Q: What does SevenNet-0 (machine-learned potential) give for Sr2Pd2In (space group C2/c) (+4.5% biaxial strain in the (100) plane)?
A: The total energy per atom referenced to zero strain is 16.13 meV atom⁻¹ and the average in-plane stress (σ_xx + σ_yy)/2 (tensile > 0) is 2.268 GPa.